Simulation summary

| formula | space group | method | computed bandgap [eV] |
|---|---|---|---|
| AlInNbTe5 | No. 2 | r²SCAN+rVV10 | 0.38 |
| CdCo3S4 | P-43m | hybrid DFT (HSE06) | 2.72 |